According to PBEsol on HSE06 geometries, a vacancy on the N sublattice complexed with Mg replacing Al (VN–MgAl) in AlN (charge -1, spin 1/2, about Cs symmetry, nucleus: Al with 4 N at 1.88 to 1.89 Å, 3.04 Å from the atom with the most spin) (remark: the sign means little, as η is near 1) has a ²⁷Al C_Q of -0.82 MHz.

At the r²SCAN on HSE06 geometries level, La replacing Al complexed with La replacing Al (LaAl–LaAl) in α-Al2O3 (charge -1, spin 1/2, about C1 symmetry, nucleus: Al with 6 O at 1.80 to 2.06 Å, 3.39 Å from the atom with the most spin) shows a ²⁷Al C_Q of -11.1 MHz and a local spin population from Voronoi analysis of 0.006 electrons.